Computed values

[r2SCAN] amorphous InGaZnO4, O atom (bonded to 1 Ga and 2 Zn; 2.85 Å from the defect) at interstitial H (charge +1; as a hydroxyl; nearest metals Zn at 2.3 Å, Zn at 2.4 Å, Zn at 2.5 Å, In at 2.5 Å and In at 2.7 Å) (remark: not checked against measurements; a learned potential made the glass; without the cell's charged background, about 0.2 eV higher per unit of positive charge; with the core hole its sign may differ): initial-state O 1s binding-energy shift (relative to its element's mean in the defect-free film) = -0.48 eV, initial-state O 1s binding-energy shift (relative to the same atom without the defect) = 0.09 eV